When WCu3 [Fm-3m] (-2.4% biaxial strain in the (001) plane) is calculated with DFT (r2SCAN) (remark: doubtful: the average over energy may be far from the value at the Fermi level itself, and can even change the other way), the DOS near E_F (about ±0.2 eV) is 0.543 states/eV per atom.
When ZrMo6P4 [P-6m2] (on the lattice of ZrFe6P4) is calculated with DFT (PBEsol), the DOS near E_F (about ±0.4 eV) is 0.664 states/eV per atom.
When orthorhombic V₂Ir₅Mn [Amm2, No. 38] is calculated with vdW-DF-cx, the net spin moment is 0.22 μB/atom.
We ran hybrid DFT (HSE06) on wurtzite CdS [P63mc] (+0.5% uniaxial strain along [1-100]) and found that its computed E_g is 2.18 eV. Experiment gives unstrained CdS (wurtzite, P63mc) a band gap of 2.5 eV (bulk).
When Xe [P63/mmc] is calculated with LAK (remark: doubtful: it includes the strain energy of another functional's geometry), the total energy with respect to the body-centered cubic phase is -8.51 meV per atom.
When Sc3Pt2Ag [P4/mmm] is calculated with MACE-MPA-0 (machine-learned potential) (remark: without LO-TO splitting), the highest optical phonon frequency at Γ is 228 1/cm.
We ran BEEF-vdW on Y4Si5Ge [C2/m] (+1% uniaxial strain along [001], other dimensions held) and found that its DOS near E_F (about ±0.2 eV) is 0.290 states/eV per atom.
We ran SCAN on AlSiSb [P3m1] (+1.5% biaxial strain in the (11-20) plane) and found that its computed E_g is 0.20 eV.
We ran DFT (r2SCAN) on trigonal Cu₂CoAlO₄ [P3̄m1, No. 164] and found that its theoretical density is 5.831 g/cm3, its average nearest-neighbor distance ⟨d_NN⟩ is 1.863 Å, its lattice constant a is 2.839 Å, its unit cell dimension c is 11.30 Å and its mean bond length between the Co site and its 6 nearest neighbours is 1.908 Å.
When tetragonal USnS [P4/nmm, No. 129] is calculated with hybrid DFT (HSE06), the computed E_g is 0.00 eV.
We ran DFT (PBEsol) on tetragonal Rb₃FeO₄ [I4/mmm, No. 139] (in the unit cell of K₃FeO₄) (remark: doubtful: two programs disagree under PBEsol) and found that its computed E_g is 0.00 eV.
We ran MACE-MPA-0 (machine-learned potential) on tetragonal Pt₄Cd₃Al [I4/mmm, No. 139] and found that its elastic constant C44 is 62.64 GPa, its ν_H is 0.350, its longitudinal sound speed in the polycrystalline material is 3.902 km s⁻¹, its speed of sound (shear waves, polycrystal) is 1.873 km s⁻¹ and its Debye characteristic temperature from elastic data is 244.9 K.
We ran DFT (PBEsol) on γ-Nb4N3 [I4/mmm] (+0.75% uniaxial strain along [110]) and found that its computed E_g is 0.00 eV. As measured, unstrained NbN0.75 (alloy) has a band gap of 0 eV (metallic, no gap).
We ran DFT (PBEsol) on post-perovskite CaPtO₃ (shear strain of +0.75% between the [100] and [010] directions) (remark: doubtful) and found that its harmonic average of the effective mass of holes over crystal directions is 1.986 m_0.
When γ-TeO2 [P212121] (-1% uniaxial strain along [001]) is calculated with SG4, the E_onset (α = 10 μm⁻¹) is 3.290 eV, the reflectance (589 nm) is 19.88 %, the real part of the complex refractive index at 589 nm is 2.609, the optical extinction coefficient at a wavelength of 589 nm is 0.000, the real part of the complex refractive index at 193 nm is 2.010 and the optical extinction coefficient at a wavelength of 193 nm is 1.688. Experiment gives unstrained TeO2 (phase not stated) a refractive index of 2.35 (visible).
We ran TASK on trigonal CsLaPbF₆ [P31c, No. 159] (100% unlike-species pairs, P3 ordering) (remark: doubtful) and found that its harmonic average of the effective mass of holes over crystal directions is 8.214 m_0.